Task: estimate the HSE06 result for Y6Zn3Si2Ge (C2/m).
Answer: average volume per atom 22.1 Å3/atom

Task: estimate the r2SCAN result for CoCaSb2 (P4/nmm).
Answer: average volume per atom 23.5 Å3/atom